Compound; Space group; Case; Theory; Remark; Shortest Nb-N distance (among the unstrained crystal's neighbours, at the highest stress) [Å]; Longest Nb-N distance (among the unstrained crystal's neighbours, at the highest stress) [Å]
niobium(III) nitride (NbN); #225; under a constant hydrostatic pressure of 8 GPa, in tension along [111], other stresses relaxed, stress and strain counted from the hydrostatic state; r2SCAN; in r2SCAN the structure is unstable, or nearly so, even before it's strained; 2.54; 2.54